Within HSE06-D3(BJ)//r2SCAN+rVV10, the reaction Sn(dmae)* + 3 F* → Sn vacancy + SnF3(dmae)(g) (dmae = 2-dimethylaminoethoxide) at a top Sn atom (originally bonded to 6 F) on SnF4 (001) (1.65 nm² cell) (remark: not checked against measurements) is found to have a desorption energy of the etch product of 4.42 eV.